DFT results

amorphous SiCN:H with a hydrogen content of 21 at.% (simulation cell Si<sub>46</sub>N<sub>32</sub>C<sub>26</sub>H<sub>28</sub>), reaction Si-H + H2 → Si-H + H2 of one molecule with one Si-H bond, at one 1.49 Å bond picked as typical, with the attacked Si bonded to 1 H, 1 N and 2 C, and the leaving H to 1 Si, in the product; r²SCAN+rVV10 (remark: the glass is a bond-switching model); Si(attacked)–H(attacking, from the molecule) distance 1.49 Å